Computed values

Calculations on a surface Mo atom (bonded to 2 O and 10 Mo, and to Ru of the adsorbate; 1.2 Å below the adsorbate-free surface's top heavy atom) beside reacted (benzene)(1,3-cyclohexadiene)ruthenium (split into C6H8Ru (on Mo and O) and C6H6 (with no bond to the surface)) on Mo(110), with half a layer of O in threefold hollows (2×1) (coverage 0.89 per nm²) with r2SCAN on r2SCAN+rVV10 geometries (remark: other products may be lower) yield a Bader charge on Mo in the ground state of 0.58 e and a final-state Bader charge of Mo, including the core-hole charge of 0.11 e.